Simulation summary

CsFe2PSb (space group Cmcm, orthorhombic) was studied in WC (remark: doubtful: it includes the strain energy of another functional's geometry), where its mixing energy relative to CsFe2P2 and CsFe2Sb2 in the I4/mmm structure equals 81.20 meV atom⁻¹.